DFT results

mBEEF run on ZrPdAg in P63/mmc, hexagonal finished: DOS within ~0.4 eV of E_F = 0.677 states/eV per atom
PBEsol run on Hf3Zr3PdSb2 in P31m, trigonal, neutral Pd on the Sb site, calculated in a cell of 27 atoms finished: DOS within ~0.4 eV of E_F = 0.905 states/eV per atom
PBEsol run on Ca3Ga5 in P21/m, monoclinic, Zn substitutional on Ga (site 1 of 3), 1-in-20 replacement finished: DOS within ~0.4 eV of E_F = 0.342 states/eV per atom
r²SCAN run on ordered MoAs0.5P0.5 in P-6m2, hexagonal, W substitutional on Mo, 1-in-18 replacement finished: DOS within ~0.4 eV of E_F = 0.419 states/eV per atom
HSE06 run on ZrFe4Si2 in P42/mnm, tetragonal finished: DOS within ~0.4 eV of E_F = 0.397 states/eV per atom, spin polarization P close to the Fermi level = -13.42 %, largest single-site spin moment (m_max) = 2.778 μ_B
HSE06 run on Ti2AgAl3 in R-3m, rhombohedral, neutral vacancy on the Al sublattice, calculated in a cell of 24 atoms finished: DOS within ~0.4 eV of E_F = 0.381 states/eV per atom, spin polarization P close to the Fermi level = -27.05 %
r²SCAN+rVV10 run on RuCuO4 in Pnc2, orthorhombic (remark: doubtful: a missing or small moment may come from starting with too little spin, or none) finished: DOS within ~0.4 eV of E_F = 0.540 states/eV per atom
r²SCAN run on SrHgSn in Cmc21, orthorhombic, Zr substitutional on Sr, 1-in-8 replacement finished: DOS within ~0.4 eV of E_F = 0.338 states/eV per atom
MVS run on Ca2Rh4AlSi3 in P-4m2, tetragonal, neutral vacancy on the Si sublattice (5-fold site), calculated in a cell of 40 atoms finished: DOS within ~0.4 eV of E_F = 0.405 states/eV per atom
LDA (VWN) run on TaRh2Ni in P4/mmm finished: DOS within ~0.4 eV of E_F = 0.679 states/eV per atom
HSE06 run on La2Pt3AgSi4 in P-4m2, tetragonal finished: DOS within ~0.4 eV of E_F = 0.336 states/eV per atom
PBEsol run on CaZn4Si3 in P4/mmm, tetragonal, neutral interstitial Si, calculated in a cell of 32 atoms finished: DOS within ~0.4 eV of E_F = 0.231 states/eV per atom
PBEsol run on Ba2Ga3Si in P-6m2, hexagonal, Al substitutional on Si, 1-in-4 replacement finished: DOS within ~0.4 eV of E_F = 0.579 states/eV per atom
rSCAN run on PtPdSi2 in P21/m, under -2% of biaxial strain in the (100) plane (on the ordered crystal's own axes) finished: DOS within ~0.4 eV of E_F = 0.236 states/eV per atom
TM run on ZrAu2Al in Fm-3m, Nb substituting for Zr, 1 in 8 finished: DOS within ~0.4 eV of E_F = 0.441 states/eV per atom
rVV10 run on α-SnO in P4/nmm, tetragonal, Ti substitutional on Sn, 1-in-16 replacement finished: DOS within ~0.4 eV of E_F = 0.108 states/eV per atom, spin polarization P close to the Fermi level = -17.12 %, net spin magnetisation per cell = 0.284 μ_B, largest single-site spin moment (m_max) = 0.178 μ_B
HSE06 run on Sc6As3PS2 in P-1, triclinic, N substitutional on S, 1-in-6 replacement finished: DOS within ~0.4 eV of E_F = 0.225 states/eV per atom
LDA run on MnFeGa12 in Amm2, Zn substituting for Ga (next to 1 Fe and 10 Ga), 1 in 24 (remark: doubtful: the cells may differ in a second way, such as a distortion that only some of them made, so their differences needn't come from the stated change) finished: DOS within ~0.4 eV of E_F = 0.360 states/eV per atom
GAM run on Ti5CuAl4 in P4/mmm, tetragonal, neutral vacancy on the Cu sublattice, calculated in a cell of 40 atoms finished: DOS within ~0.4 eV of E_F = 0.982 states/eV per atom
r²SCAN run on Au2In3Sn in P-4m2, tetragonal finished: DOS within ~0.4 eV of E_F = 0.329 states/eV per atom
HSE06 run on BaMo3Te3 in P63/m, hexagonal finished: DOS within ~0.4 eV of E_F = 0.333 states/eV per atom, G_Hill = 31.18 GPa, E_VRH = 77.68 GPa, elastic constant C11 = 68.18 GPa, elastic constant C12 = 31.11 GPa, elastic constant C13 = 28.15 GPa
HSE06 run on AlB2-type WB2 finished: DOS within ~0.4 eV of E_F = 0.390 states/eV per atom
r²SCAN run on TaNbCAs in P-3m1, trigonal, Si substitutional on As, 1-in-8 replacement finished: DOS within ~0.4 eV of E_F = 0.307 states/eV per atom
SG4 run on NiAs-type SnCu in P63/mmc finished: DOS within ~0.4 eV of E_F = 0.297 states/eV per atom